r2SCAN gives bismuth on the tantalum site (Bi_{Ta}) in M'-TaYO4 (1 in 4) an energy of substitution of 8.2 eV. PBEsol gives an Al7Co2Fe2(100) slab (C2/m, no. 12) (8.9 Å film) a γ_surf of 2.5 J m⁻². r2SCAN predicts that neutral interstitial oxygen (O_{i}) in ordered In0.125Ga0.875P0.625As0.375 (Pm, no. 6) (32-atom cell) has a largest displacement magnitude among host-lattice atoms of 0.503 angstrom. BEEF-vdW predicts that cobalt on the zinc site (Co_{Zn}) (6-fold site) in SnZn8Au6 (R-3, no. 148) (1 in 16) has a DOS within ~0.4 eV of E_F of 0.390 states/eV per atom, a spin polarization around the Fermi energy of -26.88 %, a net μ_spin per cell of 1.609 μ_B and a largest local spin magnetic moment μ_spin of 1.660 μ_B. PET-OMat-S (machine-learned potential) predicts that Al5NP3As (Imm2, no. 44) has a G_VRH of 49.24 GPa, a polycrystalline Young's modulus (Hill) of 124.8 GPa, an isotropic Poisson ratio (VRH) of 0.268, an estimated Vickers hardness (empirical correlation) of 7.436 GPa, a longitudinal sound velocity v_l (polycrystalline) of 7.437 km s⁻¹ and an aggregate shear-wave velocity V_S of 4.190 km s⁻¹. PBEsol predicts that RhTa5 (Cmmm, no. 65) has a Θ_D (elastic) of 280.6 K. HSE06 predicts that an ordered Cd0.4Zn0.6S0.4Se0.6(11-20) slab (R3m, no. 160) (6.0 Å film) has an IP of 6.3 eV. vdW-DF-C09 predicts that Pt3CuNiAl3 (I4mm) has a DOS within ~0.4 eV of E_F of 0.449 states/eV per atom. PBEsol+D3 predicts that Cu4Al2InBS8 (C2) has a hole conductivity effective mass (directional harmonic mean) of 0.728 m₀. rVV10 predicts that a free-standing 2D crystal of Sn2NbS6 (R-3, no. 148) (1 layer) has a formation energy of -0.6 eV atom⁻¹. r2SCAN gives Ca3ScNBiSb (C2/c, no. 15) a formation energy of -1.3 eV atom⁻¹. r2SCAN predicts that a Fe3V2Si(10-10) slab (P6_3/mmc, no. 194) (12.0 Å film) (remark: doubtful) has a γ_surf of 2.6 J m⁻².